First-principles data

Calculations on rutile VO2 (space group P42/mnm) with rev-vdW-DF2 yield a DOS within ~0.2 eV of EF of 0.519 states/eV per atom, a spin polarisation of the electronic states near the Fermi level of 89.47 % and a maximum local spin moment of 1.026 Bohr magnetons.
Calculations on GeSi₂C₂Sn (space group Imm2, orthorhombic) with PBE+SOC yield a DOS within ~0.2 eV of EF of 0.254 states/eV per atom.
With r2SCAN, we obtain for LiInPtSn (space group F-43m) a DOS within ~0.2 eV of EF of 0.240 states/eV per atom and a mean Fermi velocity ⟨vF⟩ of 9.204 10⁵ m/s.
Calculations on SrHfRu4Si4 (space group C2/m) (+1.6% biaxial strain in the (010) plane, other dimensions held) with RPBE yield a DOS within ~0.2 eV of EF of 0.492 states/eV per atom.
With SCAN, we obtain for Al₄Se₃ (space group R-3m, rhombohedral) a DOS within ~0.2 eV of EF of 0.344 states/eV per atom.
With LDA, we obtain for Ta₂S₅ (space group Cmmm, orthorhombic) (at 4.5 GPa) a DOS within ~0.2 eV of EF of 0.546 states/eV per atom.
With PBEsol, we obtain for SnTiC₂ (space group R-3m, rhombohedral) ((0001)-plane biaxial strain: -3.6%) a DOS within ~0.2 eV of EF of 0.246 states/eV per atom, a mean Fermi velocity ⟨vF⟩ of 5.234 10⁵ m/s, a strain energy of 48.87 meV atom⁻¹ and an average in-plane stress (σxx + σyy)/2 (tensile > 0) of -18.87 GPa.
Calculations on NiFe (space group P-6m2, hexagonal) with PBEsol yield a DOS within ~0.2 eV of EF of 0.929 states/eV per atom, a mean Fermi velocity ⟨vF⟩ of 3.162 10⁵ m/s, a spin polarisation of the electronic states near the Fermi level of -44.27 % and a maximum local spin moment of 2.376 Bohr magnetons. Measurements on Fe0.5Ni0.5 (alloy, Fm-3m) find an ordered moment of 2.6 μB (for Fe, neutron diffraction and magnetometry).